First-principles data

Within transition-state theory on r2SCAN+rVV10, MoO2Cl2 adsorbed on a full inhibitor layer of isopropanol (bound by iPrOH → C3H7O* + ½ H2; 5.0 per nm²), less one molecule per cell, on bare TiN(100) (1.78 nm² cell) (remark: not checked against measurements; it binds more strongly between the inhibitors; with estimated vibrations) is found to have an Arrhenius activation energy Ea,des for desorption of the intact molecule, T = 400 °C of 1.95 eV, a log10(ν_des / s⁻¹) for desorption of the intact molecule at 400 °C of 19.1, a log10 of the rate constant for non-dissociative desorption in s⁻¹ at 250 °C of 0.3, a log10 of the rate constant for non-dissociative desorption in s⁻¹ at 400 °C of 4.5 and a log10 of the rate constant for non-dissociative desorption in s⁻¹ at 550 °C of 7.2.